Calculated properties

| crystal | case | method | remark | calculated smallest valence-to-conduction band gap at the same k-point [eV] |
|---|---|---|---|---|
| elpasolite Cs2NaYbCl6 | +2.4% (001) biaxial strain | SOGGA11-X | 4f levels left out | 8.197 |